First-principles data

## Ba2Ir2BGe2(010) surface (C2/m), thickness t = 10.7 Å
DFT-HSE06 results
work function: 3.5 eV